Q: What does PBEsol give for Co3PtPdNi7 [Fmmm]?
A: The mass density is 10.95 g/cm3, the average nearest-neighbour interatomic distance is 2.482 Å, the lattice parameter along the a axis is 7.129 Å, the b is 7.135 Å, the length of lattice vector c is 21.21 Å and the ⟨d⟩ from the Co site to its 12 NNs is 2.515 Å.

Q: What does r²SCAN give for Ba3N2 [C2/m]?
A: The mass density is 5.078 g/cm3, the average nearest-neighbour interatomic distance is 2.627 Å, the lattice parameter along the a axis is 17.61 Å, the b is 4.016 Å, the length of lattice vector c is 12.80 Å and the cell angle beta (conventional cell) is 107.5 deg.
Experiment gives Ba3N2 (phase not stated) a density of 4.783 g/cm³ (298 K).

Q: What does PBEsol give for TlCuSnTe3 [P21/m]?
A: The mass density is 7.373 g/cm3, the average nearest-neighbour interatomic distance is 2.848 Å, the lattice parameter along the a axis is 8.723 Å, the b is 4.471 Å, the length of lattice vector c is 8.939 Å and the cell angle beta (conventional cell) is 96.26 deg.

Task: estimate the r²SCAN result for NiCu3Al3 [R3m, #160].
Answer: mass density 6.069 g/cm3, average nearest-neighbour interatomic distance 2.508 Å, lattice parameter along the a axis 2.706 Å, length of lattice vector c 42.76 Å and ⟨d⟩ from the Ni site to its 12 NNs 2.580 Å

Task: estimate the PBEsol result for AlMnPd6 [P4/mmm].
Answer: mass density 10.50 g/cm3, average nearest-neighbour interatomic distance 2.717 Å, lattice parameter along the a axis 5.448 Å, length of lattice vector c 3.840 Å and ⟨d⟩ from the Al site to its 12 NNs 2.718 Å

Q: What does r²SCAN give for HfPd4Ga3 [R-3m, #166]?
A: The mass density is 10.94 g/cm3, the average nearest-neighbour interatomic distance is 2.615 Å, the lattice parameter along the a axis is 4.438 Å, the length of lattice vector c is 21.72 Å and the mean distance between the Ga site and its first-shell neighbors is 2.846 Å.

Q: What does PBEsol give for Hg2Zn5S7 [I-4m2, #119]?
A: The mass density is 5.426 g/cm3, the average nearest-neighbour interatomic distance is 2.370 Å, the lattice parameter along the a axis is 3.865 Å, the length of lattice vector c is 39.02 Å and the ⟨d⟩ from the S site to its 4 NNs is 2.385 Å.

Task: estimate the PBEsol result for LaCe5IrSe2 [Amm2, #38].
Answer: mass density 9.256 g/cm3, average nearest-neighbour interatomic distance 2.933 Å, lattice parameter along the a axis 3.676 Å, b 14.17 Å, length of lattice vector c 8.197 Å and mean distance between the Ce site and its first-shell neighbors 2.984 Å

Task: estimate the r²SCAN result for Ni4CuAl3 [Pmmm, #47].
Answer: mass density 6.842 g/cm3, average nearest-neighbour interatomic distance 2.444 Å, lattice parameter along the a axis 3.018 Å, b 3.906 Å, length of lattice vector c 7.810 Å and ⟨d⟩ from the Ni site to its 12 NNs 2.566 Å

Task: estimate the r²SCAN result for TiFe5B2 [Immm, #71] (remark: doubtful).
Answer: mass density 6.767 g/cm3, average nearest-neighbour interatomic distance 2.194 Å, lattice parameter along the a axis 3.126 Å, b 6.556 Å, length of lattice vector c 8.350 Å and ⟨d⟩ from the Ti site to its 20 NNs 2.918 Å

Q: What does r²SCAN give for TiCu2Al [P4/mmm, #123]?
A: The mass density is 6.186 g/cm3, the average nearest-neighbour interatomic distance is 2.570 Å, the lattice parameter along the a axis is 2.873 Å, the length of lattice vector c is 6.566 Å and the ⟨d⟩ from the Ti site to its 12 NNs is 2.759 Å.

Task: estimate the PBEsol result for TiNbCd8 [P4/m, #83].
Answer: mass density 8.750 g/cm3, average nearest-neighbour interatomic distance 2.981 Å, lattice parameter along the a axis 6.747 Å, length of lattice vector c 4.336 Å and ⟨d⟩ from the Cd site to its 12 NNs 3.035 Å

Task: estimate the HSE06 result for Na2PbZn2S4 [C2/m].
Answer: mass density 3.959 g/cm3, average nearest-neighbour interatomic distance 2.495 Å, lattice parameter along the a axis 15.10 Å, b 3.915 Å, length of lattice vector c 8.426 Å and cell angle beta (conventional cell) 120.3 deg

Task: estimate the PBEsol result for Y2Fe3RuGe4 [C222, #21].
Answer: mass density 7.662 g/cm3, average nearest-neighbour interatomic distance 2.465 Å, lattice parameter along the a axis 5.676 Å, b 9.901 Å, length of lattice vector c 5.684 Å and ⟨d⟩ from the Ru site to its 4 NNs 2.390 Å

Q: What does HSE06+D3 give for C9H6FNO3Te [P-1, #2]?
A: The mass density is 2.276 g/cm3, the average nearest-neighbour interatomic distance is 1.285 Å, the lattice parameter along the a axis is 6.351 Å, the length of lattice vector c is 11.45 Å and the ⟨d⟩ from the Te site to its 4 NNs is 1.892 Å.

Task: estimate the r²SCAN result for NbTiN [P4/nmm, #129].
Answer: mass density 6.591 g/cm3, average nearest-neighbour interatomic distance 2.056 Å, lattice parameter along the a axis 3.132 Å, length of lattice vector c 7.952 Å and mean distance between the Ti site and its first-shell neighbors 1.998 Å